Calculated properties

Ti4Ru3Al in Pmmm was studied in TPSS (remark: doubtful: it includes the strain energy of another functional's geometry), where its formation energy from the elements equals -0.64 eV/atom.
LaTaO4 in Pbca was studied in WC (remark: doubtful: it includes the strain energy of another functional's geometry), where its formation energy from the elements equals -3.35 eV/atom.
Sn2PbSe2Te in Cmc21, No. 36 was studied in PBEsol, where its formation energy from the elements equals -0.38 eV/atom.
Rh3Zn2Bi in P-3m1 was studied in r2SCAN-L, where its formation energy from the elements equals -0.23 eV/atom.
Within LAK, CsGeF3 in R3c is found to have a formation energy from the elements of -2.72 eV/atom.
Within PBEsol, Re4Ti3Si in Pmmm, No. 47 is found to have a formation energy from the elements of -0.38 eV/atom.
Within r2SCAN+rVV10, Sn3Si3C4Ge2 in P3m1 is found to have a formation energy from the elements of 0.46 eV/atom.
calcium nickel nitride (CaNiN) in P4/mmm, No. 123 was studied in PBEsol, where its formation energy from the elements equals -0.73 eV/atom.